Task: estimate the LDA result for (111)-oriented silicon with 66.7% H and 33.3% I surface coverage at −2.5% strain.
Answer: grafting energy -0.286 eV per site, ionisation potential 4.82 eV and electron affinity 4.63 eV